GGA-PBE gives Cu2ZrWO6 (R-3) a calculated energy gap of 0.51 eV.

rigid-ion Morse (force field) gives MgSc2GeO6 (P21/c) (at 10 GPa) a V/N of 9.9 Å³/atom.

LDA predicts that ZnMnSeTe (R-3m) (spin polarisation off) has a V/N of 18.0 Å³/atom.

GGA-PBE predicts that Bi2RuAlO6 (P4/mmm) has a density of states within about 0.2 eV of the Fermi energy of 0.370 states/eV per atom.

r²SCAN gives HfSn3O8 (Cmmm) (at 1.5 GPa) a first-shell Hf bond distance (max.) of 2.197 angstrom and a volume strain ε_V of -0.620 %.

GGA-PBEsol predicts that Cd2SSe (R3m) has a formation energy per atom of -0.58 eV/atom.

GGA-PBEsol gives Mg2Cd4Se3Te3 (P3m1) (-0.8% [11-20] uniaxial strain) an avg. transverse strain ε_T of 0.278 %.

SCAN gives MnBiS2Cl (C2/m) (+3% biaxial strain in (001), no Poisson relaxation) a calculated energy gap of 1.16 eV.

rVV10 gives AlBNP (P-6m2) (fixed GaBNP cell) a harmonic mean of the directional hole effective masses of 0.253 m_e.

rVV10 predicts that PdTaNbSe6 (Cm) (+0.75% biaxial strain parallel to (001)) has a density of states within about 0.2 eV of the Fermi energy of 0.164 states/eV per atom, a total energy per atom referenced to zero strain of 0.799 meV atom⁻¹ and a ⟨σ_∥⟩ (tension positive) of 0.720 GPa.

LDA gives Sc8AlInN10 (P2/m) (+4.5% biaxial strain in the (001) plane) a V/N of 11.5 Å³/atom.

Stillinger-Weber (force field) gives Cd5Se4Te (Imm2) a lowest zone-centre optic mode frequency (negative when imaginary) of 55.56 cm-1.